DFT results

GaInRh$_{2}$Zr$_{2}$ [Amm2, No. 38]; LAK (remark: doubtful: it includes the strain energy of another functional's geometry); E$_{mix}$ (ref. ZrRhGa and ZrRhIn, both P-6m2) 25.26 meV per atom